crystal & space group & method & result \\
\hline
lithium palladium chromium oxide (LiPd$_2$CrO$_4$) & Pmmn & PBE+U & formation energy from the elements -1.40 eV/atom \\
HfSiC2 & R3m & MACE-MPA-0 (machine-learned potential) & volume per atom 13.5 A^3/atom \\
Ni4GeSn & P-6m2 & SevenNet-l3i5 (machine-learned potential) & lowest q = 0 optical phonon frequency ν$_{opt}$ (minus sign if imaginary) -49.44 1/cm \\
Mg$_4$GeSnO$_8$ & P2/m & MACE-MPA-0+D3(BJ) (machine-learned potential) & volume per atom 10.6 A^3/atom \\